Simulation summary

orthorhombic SBr [No. 41], under an applied pressure of 4 GPa by rVV10 => wavenumber of the lowest-lying optical phonon at the Brillouin zone centre (negative if imaginary) 45.56 cm^-1
trigonal Ga3AlP2Sb2 [No. 156], +2% uniaxial deformation along [11-20] by r2SCAN => wavenumber of the lowest-lying optical phonon at the Brillouin zone centre (negative if imaginary) 42.94 cm^-1
cubic NaMoAl2F6 [No. 225], at the lattice parameters of NaMoTl2F6 by SevenNet-0 (machine-learned potential) => wavenumber of the lowest-lying optical phonon at the Brillouin zone centre (negative if imaginary) -192.3 cm^-1
tetragonal Sr3Lu2Ag2O5Se2 [No. 139] by r2SCAN+D3(BJ) => wavenumber of the lowest-lying optical phonon at the Brillouin zone centre (negative if imaginary) -86.81 cm^-1, average ε_∞ 5.188, directionally averaged long-wavelength refractive index 2.278